DFT results

r2SCAN-L predicts that cubic WC (lattice parameters set to TiC values) has a calculated energy gap of 0.0 eV. Experiment gives unstrained WC (cubic, Fm-3m) a band gap of 0 eV (a metal, no gap).
GW (G₀W₀@PBEsol) gives MgPb2Ge2S5 (R3m) a calculated direct band gap of 0.637 eV.
GGA-PBEsol predicts that NbMo5PtAg (Pmm2) has a K0 of 252 GPa.
r²SCAN gives Ti4PAsBi2 (P2/m) (remark: without LO-TO splitting) a highest-frequency Γ mode without LO–TO splitting of 429 cm-1.